Computed values

Calculations on tetrakis(dimethylamido)hafnium adsorbed on a full inhibitor layer of methanethiol (bound by MeSH → CH3S* + ½ H2; 8.1 per nm²), less one molecule per cell, on clean W(110) surface (A = 1.48 nm², P = 10 Pa) with transition-state theory on optB88-vdW//r2SCAN+rVV10 (remark: not checked against measurements; the reference layer relaxed to a lower form; with estimated vibrations) yield a log10 of the equilibrium fractional coverage by the intact molecule, ignoring reactions (250 °C) of -6.7.